First-principles data

Compound & Space group & System & Theory & Remark & Result \\
\hline
orthorhombic Mn$_2$SrOTe$_2$ & Pmmn & - & r2SCAN+rVV10 & - & elastic shear modulus 20 GPa; tensile modulus 51 GPa \\
monoclinic Ti$_6$CN$_5$ & C2/m & - & DFT (r2SCAN) & - & elastic shear modulus 205 GPa; tensile modulus 497 GPa \\
(213)-oriented tetragonal ReCuO$_4$ surface & I$\bar{4}$ & - & r2SCAN+U & - & γ$_{surf}$ 0.17 J/m2 \\
Na2W2O7 & Cmc21 & - & DFT (r2SCAN) & - & elastic shear modulus 48 GPa; tensile modulus 122 GPa \\
B3 Cu1 S3 Se1(110) & C2/m, no. 12 & - & DFT (r2SCAN) & - & γ$_{surf}$ 0.62 J/m2 \\
rhombohedral Al$_3$Li$_4$Te$_6$I & R3 & - & DFT (r2SCAN) & - & volume 30.4 Å^3/atom \\
TaFeCo4 & P3m1 & - & r2SCAN, at 300 K with vibrations & - & r2SCAN volume at room temperature including vibrational effects 12.36 Å^3/atom \\
RaAu2SiS4 & I222 & - & TASK & - & computed difference between the minimum direct gap and the fundamental gap with the TASK functional 0.40 eV \\
monoclinic Al$_2$SrGeO$_6$ & C2/m & - & DFT (r2SCAN) & - & density ρ 4.20 g/cm^3; E$_{compound}$ − E$_{competing}$ phases 50 meV atom⁻¹; cohesive energy per atom 5.86 eV per atom \\
4Hb-TaS$_2$ & - & - & r2SCAN, from the Fermi surface & - & ⟨ω$_p$⟩ 3.53 eV \\
orthorhombic Co$_3$Mn$_2$VGe$_2$Si & Amm2 & - & DFT (r2SCAN) & - & ΔH$_f$ -0.35 eV per atom \\
Li3Be3As2P & Cmcm & - & DFT (r2SCAN) & - & density ρ 2.79 g/cm^3; E$_{compound}$ − E$_{competing}$ phases 32 meV atom⁻¹; cohesive energy per atom 3.38 eV per atom \\
(10$\bar{1}$7)-oriented rhombohedral Mo$_2$O$_3$ surface & R$\bar{3}$c & - & DFT (r2SCAN) & - & work function 4.12 eV \\
OsW2Te4 & P-1 & temperature: 300 & Boltzmann equation in r2SCAN+rVV10 & - & r2SCAN BTE lattice thermal conductivity at room temperature, averaged over x, y and z 6.34 W/m·K; lattice thermal conductivity along the least conductive direction at room temperature (BTE, r2SCAN) 5.79 W/m·K; ratio of maximum to minimum directional lattice thermal conductivity at room temperature from the Boltzmann transport equation with the r2SCAN functional 1.17; mean ratio of phonon line width to phonon frequency at room temperature (DFT-BTE, r2SCAN) 0.53 %; relative coherence contribution to the lattice thermal conductivity at room temperature (BTE, r2SCAN) 0.85 % \\
orthorhombic HoRb$_5$O$_4$ & Pmmn & - & hybrid DFT (HSE06) & 4f levels left out & computed min. direct gap 3.13 eV \\
triclinic Al$_3$Cs$_3$OSe$_4$S & P$\bar{1}$ & - & DFT (r2SCAN) & - & magnetization M 0.00 μB/atom \\